Computed values

rhombohedral Tl$_2$NaKCl$_6$ (R3, No. 146); DD-RSH-CAM with spin-orbit coupling; offset of the lowest direct gap above the band gap calculated with DD-RSH-CAM 0.60 eV
α-bismuth oxide (P2$_1$/c, No. 14); DD-RSH-CAM with spin-orbit coupling; offset of the lowest direct gap above the band gap calculated with DD-RSH-CAM 0.20 eV
orthorhombic CaCsICl$_2$ (Cmcm, No. 63); DD-RSH-CAM with spin-orbit coupling; offset of the lowest direct gap above the band gap calculated with DD-RSH-CAM 0.00 eV
LiZnP (F-43m); DD-RSH-CAM with spin-orbit coupling; offset of the lowest direct gap above the band gap calculated with DD-RSH-CAM 0.68 eV
KNbN2 (I-42d); DD-RSH-CAM with spin-orbit coupling; offset of the lowest direct gap above the band gap calculated with DD-RSH-CAM 0.09 eV
orthorhombic rubidium hydrogen selenide (Pmc2$_1$, No. 26); DD-RSH-CAM with spin-orbit coupling; offset of the lowest direct gap above the band gap calculated with DD-RSH-CAM 0.00 eV
hexagonal barium bromide (P-6, No. 174); DD-RSH-CAM with spin-orbit coupling; offset of the lowest direct gap above the band gap calculated with DD-RSH-CAM 0.00 eV
orthorhombic BaH$_2$TeO$_2$F$_4$ (Pmn2$_1$, No. 31); DD-RSH-CAM with spin-orbit coupling; offset of the lowest direct gap above the band gap calculated with DD-RSH-CAM 0.03 eV